Calculated properties

SnIn3Ag2Cu2Ni4 in No. 44 / MACE-MPA-0 (machine-learned potential) / formation energy: 0.0 eV per atom
BiCa4Te2I in No. 139, (100) facet, 15.8-Å-thick slab / DFT (PBEsol) / calculated smallest direct gap: 1.018 eV
CuPd2La2 in No. 71, (100) facet, 9.1-Å-thick slab / PBEsol+DMFT / largest lasting moment of a d shell in the paramagnet: 0.006 μB / largest instantaneous moment of a d shell: 0.738 μB / mass enhancement of the quasiparticles: 1.005
CrAl8 in I4/mmm, (001) surface, 7.8 Å film / r2SCAN meta-GGA (remark: doubtful) / spin polarisation near the Fermi level: 4.82 %
PtTiSr2O6 in No. 87 / SevenNet-0+D3(BJ) (machine-learned potential) / formation energy: -2.5 eV per atom
Sn2Pb5TlS4Se4 in No. 1, middle dopant pair / vdW-DF-cx (remark: doubtful: it includes the strain energy of another functional's geometry) / interaction energy of the pair (negative for attraction): 0.163 eV
Ni2Al in Pnma / HSE06 hybrid DFT / formation energy: -0.5 eV per atom
antifluorite dimagnesium germanide, S_Ge center, doped with 12.5% sulfur / HSE06 hybrid DFT (remark: doubtful) / net spin moment of the cell: 0.000 μB
L12 Pt3Co, substitutional vanadium impurity at the cobalt site, substituted fraction x = 1/8 / WC / density of states within about 0.4 eV of the Fermi level: 1.321 states/eV per atom / spin polarisation near the Fermi level: -40.06 % / net spin moment of the cell: 18.4 μB / largest spin moment on one atom: 1.976 μB
Bi3CuO6 in No. 10 / DFT (PBEsol) / calculated widest gap near the Fermi level: 0.886 eV / calculated gap between filled and empty levels: 0.612 eV
Ca3Y in P4/nmm, (100) surface, 9.4 Å film / r2SCAN meta-GGA / density of states within about 0.2 eV of the Fermi level: 1.406 states/eV per atom
MgFr2H4 in No. 139 / r2SCAN meta-GGA / lattice constant a: 4.350 Å / lattice constant c: 15.23 Å
Li4OBr2 in No. 139, Zn_Li center (10-fold site), substituted fraction x = 1/36 / r2SCAN+D3(BJ) / calculated widest gap near the Fermi level: 3.690 eV / calculated gap between filled and empty levels: 0.440 eV
Ba3Hf2VO9 in P-3m1, neutral Hf vacancy, 30-atom cell, from the pure elements / r2SCAN meta-GGA (remark: doubtful) / formation energy: 12.6 eV
NbLa2NaO6 in No. 146, Pb_La center (site 2 of 2), substituted fraction x = 1/6 / r2SCAN meta-GGA / net spin moment of the cell: 1 μB / largest spin moment on one atom: 0.154 μB
L21 AlCo2Ta, Pb_Al center, substituted fraction x = 1/8 / HSE06 hybrid DFT / density of states within about 0.4 eV of the Fermi level: 0.138 states/eV per atom / spin polarisation near the Fermi level: 75.97 % / net spin moment of the cell: 17 μB / largest spin moment on one atom: 1.401 μB
CaBaLi2P2 in No. 164 / DFT (PBEsol) / elastic Debye temperature: 390.1 K
CrB-type manganese monoboride, Co_Mn center, substituted fraction x = 1/12 / AM05 / density of states within about 0.4 eV of the Fermi level: 0.685 states/eV per atom / spin polarisation near the Fermi level: 14.69 % / net spin moment of the cell: 19.27 μB / largest spin moment on one atom: 1.731 μB
Al4Ni2ScCa in No. 38, (010) facet, 6.0-Å-thick slab / HISS / calculated band gap: 0.0 eV
germanium(II) sulfide, N_S center in a sheet, doped with 11.1% nitrogen / HSE06 hybrid DFT (remark: doubtful: a missing or small moment may come from starting with too little spin, or none) / work function: 6.2 eV
MnScCsBr6 in No. 149, (11-20) facet, 10.2-Å-thick slab / HSE06 hybrid DFT / electron affinity: 3.0 eV
AsP, Ge_As center in a sheet, substituted fraction x = 1/24 / DFT (PBEsol) / work function: 5.2 eV
Ga6As5Sb in No. 25, neutral V_As center (site 2 of 3), supercell size: 24 atoms, reference: pure elements / rMS-RPBEl (remark: doubtful: it includes the strain energy of another functional's geometry) / formation energy: 2.9 eV
GeBiTe3 in No. 162 / r2SCAN+D3(BJ) / volume: 34 Å³ per atom